DFT results

At the r2SCAN level, ZnInSn2 intermetallic in P4/mmm shows a ρλ along the worst axis of 9.86 ×10⁻¹⁶ Ω m².
At the HSE06 level, PbRhH2F8 in C2/m shows a maximum absolute local magnetic moment on Rh (atomic-sphere integration) of 0.62 μB.